First-principles data

Calculations on HfCl4 adsorbed on GaN(0001), with H on three in four of the top Ga atoms (intact molecule, surface coverage 0.95 nm^-2) with r2SCAN+rVV10 (remark: the slab has an unscreened polarization field; a bond of the surface opens) yield a shortest Cl-Ga bond length between adsorbate and surface of 2.43 Å, a shortest Hf-H bond length between adsorbate and surface of 2.03 Å and a largest Δr(Hf–Cl) upon adsorption of 0.209 Å.

Calculations on atomic Cl adsorbed on bare GaSb(110) (coverage 0.63 per nm²) with r2SCAN+rVV10 (remark: a self-trapped state could be lower; the gap nearly closes, so it's sensitive to the cell and method) yield a shortest Cl-Ga bond length between adsorbate and surface of 2.21 Å.